{"formula": "FrSbO3", "sg": "R-3", "xc": "G0W0 from r²SCAN", "theoretical QP gap at the G0W0 level [eV]": 4.77}
{"formula": "PtIn3", "sg": "Cmce, No. 64", "xc": "DFT (PBE)", "volume [Å³/atom]": 23.5}
{"formula": "H in the Ir matrix with 100 ppm Pd solute at −0.6 GPa and a temperature of 480 °C", "xc": "PBE with harmonic solubility and trapping", "remark": "positive pressure is hydrostatic tension", "log10 of the apparent solubility (Sieverts' constant) in mol/m³/Pa^0.5": -6.51}
{"formula": "Er3Pt2", "sg": "I4/mcm, No. 140", "case": "(101) face", "xc": "r2SCAN meta-GGA", "surface energy per unit area [J m⁻²]": 1.22}